Compound; System; Method; Remark; log10(δD_s / cm³ s⁻¹) at 100 °C along [-110], stoichiometric crystal; log10(δD_s / cm³ s⁻¹) at 300 °C along [-110], stoichiometric crystal; log10(δD_s / cm³ s⁻¹) at 400 °C along [-110], stoichiometric crystal
Si vacancy on the Si/W-terminated (110) surface of C11b WSi2; ideal cut; PBEsol + transition-state theory with r2SCAN vibrations; "the same calculation in r2SCAN missed its lab check on pure metals' adatoms; this ideal face wouldn't be stable in equilibrium; may not be converged with the cell's size"; -39.7; -29.4; -26.6